DFT results

Calculations on (2,4-dimethylpentadienyl)(ethylcyclopentadienyl)ruthenium adsorbed on a full inhibitor layer of butanethiol (bound by BuSH → C4H9S* + ½ H2; 6.1 per nm²), less one molecule per cell, on bare copper(111) (surface cell area 1.48 nm², p = 10 Pa) with transition-state theory on optB88-vdW//r²SCAN+rVV10 (remark: not checked against measurements; with estimated vibrations) yield a log10 θ_mol,eq (fractional, non-reactive) at 250 °C of -7.8.

With r²SCAN+rVV10, we obtain for the reaction Co(C5H5)* + H2 → CoH* + CpH on amorphous HfO2 with 6.7 OH per nm², carrying the product of O-H* + CoCp2 → O-Co(C5H5)* + CpH (1.19 nm² cell) (remark: not checked against measurements; a spin crossing wasn't calculated; its electronic state is in doubt; one patch of a glass that a learned potential made; the precursor's own reaction is doubtful; the reference surface relaxed to a lower form) a ΔE‡ relative to the separated reactants of 1.21 eV.

Calculations on the reaction Co(CO)3(NO) → Co(CO)3* + NO* at a full inhibitor layer of (dimethylamino)trimethylsilane (bound by SiMe3(NMe2) → SiC5H14N* + ½ H2; 1.9 per nm²) on bare Ru(0001) (1.57 nm² cell) with optB88-vdW//r²SCAN+rVV10 (remark: not checked against measurements; the inhibitors move aside, over an unknown barrier) yield a reaction energy with the products still adsorbed, referenced to the separated reactants of -3.11 eV.

Calculations on the reaction [C2H6N]* + HfCl4 → Cl* + [C2H6N]HfCl3 at a full inhibitor layer of bis(dimethylamino)dimethylsilane (bound by SiMe2(NMe2)2 → SiC4H12N* + C2H6N*; 1.3 per nm²) on distorted cubic TaN(100), bare (in-plane cell area 1.54 nm²) with r²SCAN+rVV10 (remark: not checked against measurements; from a constrained structure, not a true saddle; its electronic state is in doubt; the ideal slab's distortion is peculiar to this cell; the true top may be higher) yield a ΔE‡ relative to the separated reactants of -0.38 eV and an energy barrier with respect to the adsorbed state of 1.44 eV.

With r²SCAN+rVV10, we obtain for the reaction [C8H17S]* + Ru(EtCp)2 → EtCp* + [C8H17S]Ru(EtCp) (Ru(EtCp)2 = bis(ethylcyclopentadienyl)ruthenium) at a full inhibitor layer of 1-octanethiol (bound by OctSH → C8H17S* + ½ H2; 5.6 per nm²) on pristine TiN(100) (in-plane cell area 1.78 nm²) (remark: not checked against measurements; from a constrained structure, not a true saddle; its electronic state is in doubt) an energy barrier with respect to the adsorbed state of 13.08 eV.

With transition-state theory on r²SCAN+rVV10, we obtain for the reaction Hf(NMe2)4 → Hf(NMe2)3* + NMe2* (Hf(NMe2)4 = tetrakis(dimethylamido)hafnium) at a full inhibitor layer of pentanenitrile (bound by BuCN → C5H8N* + ½ H2; 2.7 per nm²) on bare tungsten(110) (surface cell area 1.48 nm², p = 10 Pa) (remark: not checked against measurements; with estimated vibrations) a log10 of the first-order pre-exponential factor for reaction of the adsorbed species in s⁻¹ at 250 °C of 8.2 and a log10(k/s⁻¹) from the adsorbed state at 250 °C of -8.1.

Calculations on tris(acetylacetonato)ruthenium adsorbed on OH-terminated amorphous Al2O3 (7.2 OH nm⁻²) (in-plane cell area 2.22 nm²) with transition-state theory on HSE06-D3(BJ)//r²SCAN+rVV10 (remark: not checked against measurements; a lower, reacted state exists; one patch of a glass that a learned potential made; the slab has a lower form) yield an Arrhenius activation energy Ea,des for desorption of the intact molecule, T = 250 °C of 1.62 eV, a decadic logarithm of the molecular desorption rate constant in s⁻¹ at 150 °C of 2.3, a decadic logarithm of the molecular desorption rate constant in s⁻¹ at 250 °C of 6.0, a decadic logarithm of the molecular desorption rate constant in s⁻¹ at 350 °C of 8.5 and a decadic logarithm of the molecular desorption rate constant in s⁻¹ at 450 °C of 10.3.

With r²SCAN+rVV10, we obtain for the reaction MoCl5 → MoCl4* + Cl* at a full inhibitor layer of aniline (bound by aniline + OH* → C6H6N* + H2O; 4.9 per nm²), less one molecule per cell, on hydroxylated (0001) face of hexagonal wurtzite ZnO with OH in bridging positions at 5.6 groups per nm² (in-plane cell area 1.44 nm²) (remark: not checked against measurements; in the adsorbed product the ligand only bridges to the surface; other bonds change too; the inhibitors move aside, over an unknown barrier; the polar slab has an unscreened field) a reaction energy with the products still adsorbed, referenced to the separated reactants of -1.41 eV.

Calculations on HfCl4 adsorbed on a full inhibitor layer of pyridine (bound by pyridine → C5H4N* + H*; 2.0 per nm²) on native oxide of molybdenum, modeled as amorphous MoO3 with 4.1 OH per nm² (in-plane cell area 1.46 nm²) with rev-vdW-DF2//r²SCAN+rVV10 (remark: not checked against measurements; its electronic state is in doubt; one patch of a glass that a learned potential made) yield a molecular E_ads, negative for exothermic adsorption of -1.83 eV.

With transition-state theory on rev-vdW-DF2//r²SCAN+rVV10, we obtain for the reaction [C5H13O2Si]* + Mo(CO)6 → [C5H13O2Si]Mo(CO)5* + CO at a full inhibitor layer of trimethoxy(propyl)silane (bound by Si(nPr)(OMe)3 → SiC5H13O2* + CH2O* + ½ H2; 2.0 per nm²) on bare molybdenum(110) (surface cell area 1.54 nm², p = 10 Pa) (remark: not checked against measurements; from a constrained structure, not a true saddle; the top may be a constrained point on the way into the layer; with estimated vibrations) a log10(k/s⁻¹) from the adsorbed state at 250 °C of 1.3 and a decadic logarithm of the reaction probability per incident molecule at 250 °C of -11.9.

Calculations on the reaction N-H* + HfCl4 → N-HfCl3* + HCl at a full inhibitor layer of pinacolborane (bound by HBpin + H* → BC6H12O2* + H2; 1.7 per nm²), less one molecule per cell, on non-crystalline Si3N4 with 4.3 surface NH2 and 4.3 surface NH per square nanometer (in-plane cell area 1.16 nm²) with HSE06-D3(BJ)//r²SCAN+rVV10 (remark: not checked against measurements; its edge-sharing tetrahedra may be unusually reactive; one patch of a glass that a learned potential made; the slab has a lower form) yield a ΔE‡ relative to the separated reactants of -1.43 eV, an energy barrier with respect to the adsorbed state of 0.87 eV, a TS energy on the inhibited surface relative to that on the uninhibited surface, each at its best site of 0.06 eV, a reaction energy with the products still adsorbed, referenced to the separated reactants of -1.56 eV and a reaction energy between isolated reactants and isolated products of -0.97 eV.

With rev-vdW-DF2//r²SCAN+rVV10, we obtain for dicarbonyl(cyclopentadienyl)cobalt adsorbed on a full inhibitor layer of butanethiol (bound by BuSH → C4H9S* + ½ H2; 6.1 per nm²), less one molecule per cell, on bare Co(0001) (1.47 nm² cell) (remark: not checked against measurements) a molecular E_ads, negative for exothermic adsorption of -0.27 eV.

Calculations on the reaction Si-H* + MoO2Cl2 → Si-(MoO2Cl2·H)* on Si(100)-(2×1):NH2,H (one pair per dimer, NH2 confined to one side of the dimer row) (in-plane cell area 1.18 nm²) with HSE06-D3(BJ)//r²SCAN+rVV10 (remark: not checked against measurements) yield a reaction energy with the products still adsorbed, referenced to the separated reactants of -1.58 eV.

With transition-state theory on optB88-vdW//r²SCAN+rVV10, we obtain for MoCl5 adsorbed on Si0.5Ge0.5(100)-(2×1), with one H on each dimer atom (1.22 nm² cell, gas at 10 Pa) (remark: not checked against measurements; one random arrangement of the alloy) a log10 θ_mol,eq (fractional, non-reactive) at 250 °C of -3.9.

With transition-state theory on HSE06-D3(BJ)//r²SCAN+rVV10, we obtain for the reaction O-H* + Cu(hfac)2 → O-Cu(hfac)* + Hhfac (Cu(hfac)2 = bis(hexafluoroacetylacetonato)copper) at a full inhibitor layer of (dimethylamino)trimethylsilane (bound by SiMe3(NMe2) + H* → SiC3H9* + C2H7N; 0.7 per nm²) on methylated amorphous SiO2 (a model of SiOCH), with 2.8 Si-CH3 and 1.4 OH per nm² (1.45 nm² cell, gas at 10 Pa) (remark: not checked against measurements; no saddle was found; one patch of a glass that a learned potential made; the products lie above the transition state; the slab may have a lower form; with estimated vibrations) a decadic logarithm of the reaction probability per incident molecule at 250 °C of -11.7.